KLi2Cu3P2 (R-3m)
functional: GGA-PBEsol
B_0: 43 GPa

Au2HgGeS2Te2 (Fmm2)
functional: r2SCAN-L
formation energy from the elements: -0.05 eV/atom

Li2BiSbSe4 (P2/m)
functional: r²SCAN
⟨d_NN⟩ (Se site, 6-fold coordination): 2.876 Å

Pb2Ca2IBr7 (Cm)
functional: PET-OMat-S+D3(BJ) (machine-learned potential)
remark: without LO-TO splitting
top zone-centre optical mode: 210 cm-1

TlGaCl6 (R-3)
functional: rev-vdW-DF2
remark: doubtful: it includes the strain energy of another functional's geometry
formation energy from the elements: -0.94 eV/atom

ScInW2O8 (P-3m1)
functional: GGA-PBEsol
B_0: 37 GPa

Li6Ag2B (Fm-3m), cell parameters taken from Pd6Ag2B
functional: HSE
calculated band gap: 0.00 eV

Cu2NiCo (P4/mmm)
functional: DFT-LDA
magnetization M: 0.49 μB per atom